{"compound": "RhGe4", "space_group": "P3121", "system": "(10-10) surface, 3.6 Å film", "method": "r2SCAN meta-GGA", "density of states within about 0.2 eV of the Fermi level [states/eV per atom]": 0.420}
{"compound": "BaZnGa(11-20)", "space_group": "P63/mmc, hexagonal", "system": "8.7 Å film", "method": "r2SCAN meta-GGA", "density of states within about 0.2 eV of the Fermi level [states/eV per atom]": 0.971}
{"compound": "ordered CdS0.5Se0.5", "space_group": "Pmmn, orthorhombic", "method": "DFT-LDA", "density of states within about 0.2 eV of the Fermi level [states/eV per atom]": 0.274}
{"compound": "Ca3Cu2Al7", "space_group": "C2/m", "system": "(100) surface, 4.5 Å film", "method": "DFT-LDA", "density of states within about 0.2 eV of the Fermi level [states/eV per atom]": 0.622}
{"compound": "Ca2Cu3Ge", "space_group": "P63/mmc", "system": "(10-10) surface, 9.2 Å film", "method": "r2SCAN meta-GGA", "density of states within about 0.2 eV of the Fermi level [states/eV per atom]": 0.465}
{"compound": "Sc5SeS5", "space_group": "P-1", "system": "(010) surface, 10.9 Å film", "method": "HSE12s", "density of states within about 0.2 eV of the Fermi level [states/eV per atom]": 0.199}
{"compound": "MgIn2As2", "space_group": "P63/mmc", "method": "DFT (PBEsol)", "density of states within about 0.2 eV of the Fermi level [states/eV per atom]": 0.088, "shear modulus (Hill average) [GPa]": 26.34, "Young's modulus (Hill average) [GPa]": 67.83, "elastic constant C11 [GPa]": 92.12, "elastic constant C12 [GPa]": 31.45, "elastic constant C13 [GPa]": 31.66}
{"compound": "TiW4(101)", "space_group": "I4/m, tetragonal", "system": "8.6 Å film", "method": "HSE06 hybrid DFT", "density of states within about 0.2 eV of the Fermi level [states/eV per atom]": 0.555}